Computed values

[HSE] rhombohedral PdNiCu₂ in R3̄m: magnetic moment per atom = 0.31 μ_B/atom
[r²SCAN] cubic Sr₂CaRuO₆ in Fm3̄m (remark: not the ground state): volume per atom = 13.8 A^3/atom
[HSE] HfGeO4 in I41/a, Mg substituting for Hf, 1 in 4: calculated largest energy gap near the Fermi level = 3.857 eV, calculated energy of the lowest unoccupied state relative to the highest occupied state = 1.594 eV, total magnetization of the cell = 2 μB, largest atomic spin magnetic moment = 0.471 μB
[SevenNet-l3i5 (machine-learned potential)] monoclinic ScSbO₄ in P2₁/c: volume per atom = 12.2 A^3/atom
[r²SCAN+SOC] hexagonal VRh₃ in P6₃/mmc, neutral N interstitial (Nᵢ), simulation box of 24 atoms: density of states N(E) averaged over approximately E_F ± 0.4 eV = 0.727 states/eV per atom
[r²SCAN+D3(BJ)] rhombohedral NbPo₂H in R3m, 2D slab, number of layers: 3: cleavage energy = 0.48 J/m2
[HSE12s] tetragonal Ba₄SrZn₅ in P4/mmm, (110) face, film 11.2 angstroms in thickness (remark: doubtful: it includes the strain energy of another functional's geometry): surface energy σ = 0.43 J/m2
[GGA-PBEsol] Fe8Si7Ge in R3: volume per atom = 10.8 A^3/atom
[HSE] tetragonal NiAg₂Al₄ in I4mm, neutral Ni-on-Ag antisite (NiAg) (site 2 of 2), simulation box of 35 atoms: density of states N(E) averaged over approximately E_F ± 0.4 eV = 0.319 states/eV per atom
[GGA-PBEsol] cubic CaTiIrGa in F4̄3m: volume per atom = 16.2 A^3/atom
[GGA-PBEsol] monoclinic BaPt₄Pd₈ in C2/m, neutral native Pd interstitial (Pdᵢ), simulation box of 26 atoms: density of states N(E) averaged over approximately E_F ± 0.4 eV = 1.081 states/eV per atom
[r²SCAN] orthorhombic HfScAs in Pmm2: reflectance at 589 nm = 45.84 %, optical constant n at 589 nm = 2.906, optical constant n at 193 nm = 1.991, k at 193 nm = 2.310
[HSE] hexagonal MnAl₅ in P6̄2m, (101̄0) face, film 4.0 angstroms in thickness: magnetic moment per atom = 0.56 μ_B/atom
[HSE] Sc4Ag2ZnGa in R-3m, (11-20) surface, 9.5 Å film (remark: doubtful: it includes the strain energy of another functional's geometry): surface energy σ = 1.33 J/m2
[TM] rhombohedral Rb₃K₂CuSb₂ in R3̄m, Ca dopant on a Rb site (CaRb) (next to 3 Cu, 4 K, 4 Rb and 3 Sb), substitution level 1/12 (remark: doubtful: the moment doesn't fit the electron count, so bands are partly filled on this k-mesh): total magnetization of the cell = 0.750 μB, largest atomic spin magnetic moment = 0.038 μB
[PBEsol+D3(BJ)] rhombohedral Mg₂Cd₃S₅ in R3m, Cu dopant on a Mg site (CuMg) (site 1 of 2), substitution level 1/8: total magnetization of the cell = 0.975 μB, largest atomic spin magnetic moment = 0.339 μB
[r²SCAN+rVV10] SnTe in Fmmm: density of states N(E) averaged over approximately E_F ± 0.4 eV = 0.245 states/eV per atom
[PET-OMat-S (machine-learned potential)] rhombohedral Mg₂Ni₃As in R3̄m, Cu dopant on a Ni site (CuNi), substitution level 1/12: substitution energy E_sub = 0.46 eV
[HSE] orthorhombic GaAl₂B₂N₅ in Imm2, (010) face, film 7.1 angstroms in thickness: VBM depth below vacuum = 4.68 eV
[r²SCAN] cubic Ti₆Ga₂C in Fm3̄m, (111) face, film 4.7 angstroms in thickness: density of states N(E) averaged over approximately E_F ± 0.2 eV = 0.682 states/eV per atom, spin polarization P close to the Fermi level = 28.78 %, largest atomic spin magnetic moment = 0.889 μB
[DFT-LDA] hexagonal TiPo in P6₃/mmc, (101̄0) face, film 12.9 angstroms in thickness: density of states N(E) averaged over approximately E_F ± 0.2 eV = 1.175 states/eV per atom
[GGA-PBEsol] tetragonal LaAg₂O₄ in I4₁/a, neutral He interstitial (Heᵢ), 28-atom supercell, elemental reference states: ΔE_f = 2.12 eV
[HISS] rhombohedral KLi₂As in R3̄m, (112̄0) face, film 11.0 angstroms in thickness: calculated smallest valence-to-conduction band gap at the same k-point = 1.176 eV
[LDA+U] orthorhombic MgZrN₂ in Pnma, Cu dopant on a Mg site (CuMg), substitution level 1/8: calculated largest energy gap near the Fermi level = 0.629 eV, calculated energy of the lowest unoccupied state relative to the highest occupied state = 0.498 eV
[EAM (force field)] Ni3PdAl4Pb4 in P-43m: maximum phonon frequency at Γ (simulation cell) = 182.8 cm⁻¹, formation energy referenced to the F4̄3m phases of NiAlPb and PdAlPb = 2.033 meV atom⁻¹
[SevenNet-l3i5 (machine-learned potential)] Zr3As2 in Pnma: volume per atom = 20.4 A^3/atom
[r²SCAN] tetragonal Sc₅PtAu₄ in P4/mmm: density of states N(E) averaged over approximately E_F ± 0.2 eV = 0.601 states/eV per atom
[SevenNet-l3i5 (machine-learned potential)] monoclinic KBa₂BiO in P2/m, Cl dopant on an O site (ClO), substitution level 1/6: substitution energy E_sub = 0.80 eV
[r²SCAN] tetragonal RbMg₄Sb₃ in P4/mmm, neutral Sb vacancy defect (VSb) (4-fold site), simulation box of 32 atoms: average nearest-neighbor outward relaxation at the defect site = -0.121 Å, maximum host-atom displacement = 0.128 Å
[MS-B86bl] Hf4NbS10 in C2/m, Sb substituting for S (site 3 of 5), 1 in 30 (remark: doubtful: the cells may differ in a second way, such as a distortion that only some of them made, so their differences needn't come from the stated change): density of states N(E) averaged over approximately E_F ± 0.4 eV = 0.173 states/eV per atom
[optPBE-vdW] tetragonal TaAs in I4₁md, Ca dopant on a Ta site (CaTa), substitution level 1/18: calculated energy of the lowest unoccupied state relative to the highest occupied state = 0.000 eV
[r²SCAN] Ba2AuN in R3m: volume per atom = 28.1 A^3/atom